Simulation summary

crystal	case	method	remark	d_avg of the bonds involved in the stretching mode [Å]	Cartesian interatomic force constant along the bond [eV/Å²]	relative contribution of the named vibration to the band [%]
amorphous SiO2 with 4.1 OH per nm²	band of the Si-O stretch of OH bonded to Si (mixed with the motion of the slab's own bonds; the higher in wavenumber of 2 such; 2 modes per cell) at the reacting site after the step O-H* + Hf(NEtMe)4 → O-Hf(NEtMe)3* + HNEtMe, 1.5 nm² cell	r2SCAN+rVV10	one small patch, and a learned potential made the glass; the product may have lower forms	1.608	28.7	59